Compound  System  Functional  Remark  Reaction energy with each species adsorbed separately [eV]
reaction Ir(hfac)(CO)2* + O* → Ir(hfac)(CO)* + CO2* on Ir(211)  hfac: hexafluoroacetylacetonate  r2SCAN+rVV10//rev-vdW-DF2  this method puts whole depositions too far uphill  0.53